orthorhombic Ir<sub>3</sub>Mg (Imm2), under 12 GPa pressure by SCAN → D(E) averaged from about 0.2 eV below to about 0.2 eV above E<sub>F</sub> 0.380 states/eV per atom, mean Fermi velocity ⟨v<sub>F</sub>⟩ 6.328 10⁵ m/s
PtRh2Zn (Cmmm) by r2SCAN → D(E) averaged from about 0.2 eV below to about 0.2 eV above E<sub>F</sub> 0.836 states/eV per atom, mean Fermi velocity ⟨v<sub>F</sub>⟩ 4.710 10⁵ m/s, G<sub>H</sub> 96.25 GPa, Hill-averaged Young's modulus 254.1 GPa, isotropic Poisson ratio (VRH) 0.320, longitudinal acoustic velocity (polycrystalline average) 5.135 km s⁻¹
tetragonal RhY<sub>2</sub>Si<sub>2</sub> (P4/mbm) by r2SCAN-L → D(E) averaged from about 0.2 eV below to about 0.2 eV above E<sub>F</sub> 0.506 states/eV per atom
tetragonal RhRuBa<sub>2</sub>Ge<sub>2</sub> (P-4m2), ε_[100] = -1%, uniaxial by HSE06 → D(E) averaged from about 0.2 eV below to about 0.2 eV above E<sub>F</sub> 0.694 states/eV per atom, E<sub>strain</sub> 0.985 meV per atom, uniaxial stress (tension positive) -1.076 GPa
Pd5Pb (R32) by SCAN+rVV10 → D(E) averaged from about 0.2 eV below to about 0.2 eV above E<sub>F</sub> 0.675 states/eV per atom
NiS (R-3m) by rVV10 → D(E) averaged from about 0.2 eV below to about 0.2 eV above E<sub>F</sub> 0.808 states/eV per atom, mean Fermi velocity ⟨v<sub>F</sub>⟩ 3.642 10⁵ m/s
orthorhombic NbTaMo<sub>2</sub>C<sub>4</sub> (Pmmm) by r2SCAN+SOC → D(E) averaged from about 0.2 eV below to about 0.2 eV above E<sub>F</sub> 0.469 states/eV per atom
rhombohedral V<sub>2</sub>O<sub>3</sub>, biaxially strained by -2.4% in the (10-10) plane by LDA → D(E) averaged from about 0.2 eV below to about 0.2 eV above E<sub>F</sub> 0.757 states/eV per atom, spin polarisation in the vicinity of the Fermi level 52.25 %, maximum site-projected spin moment 1.286 Bohr magnetons; vs observed: unstrained V2O3 (R-3c): ordered moment 1.2 μB (for V)
VRuFe4 (F-43m) by TPSS (remark: doubtful) → D(E) averaged from about 0.2 eV below to about 0.2 eV above E<sub>F</sub> 1.308 states/eV per atom, spin polarisation in the vicinity of the Fermi level -21.60 %, maximum site-projected spin moment 2.006 Bohr magnetons
hexagonal PbHf<sub>2</sub>C (P6<sub>3</sub>/mmc), biaxially strained by -1.5% in the (0001) plane by r2SCAN → D(E) averaged from about 0.2 eV below to about 0.2 eV above E<sub>F</sub> 0.397 states/eV per atom, E<sub>strain</sub> 7.461 meV per atom, avg. in-plane stress (+ = tension) -4.193 GPa
hexagonal HfSe (P-6m2) by r2SCAN → D(E) averaged from about 0.2 eV below to about 0.2 eV above E<sub>F</sub> 0.069 states/eV per atom
orthorhombic InCuSb (Fmmm) by SG4 → D(E) averaged from about 0.2 eV below to about 0.2 eV above E<sub>F</sub> 0.371 states/eV per atom